Crystal, Method, Remark, Shortest distance to an Co atom at the most stable adsorption site [angstrom], Height above the topmost atom of the clean surface at the most stable adsorption site [angstrom], Bader charge q in the most favorable site [e], Absolute Hirshfeld spin moment of the adatom at its most stable site [μB]
isolated Ru adatom on Co(0001) with 25% Mg in the top layer, RPBE, the added element's arrangement is assumed, 2.39, 0.94, -0.80, 1.83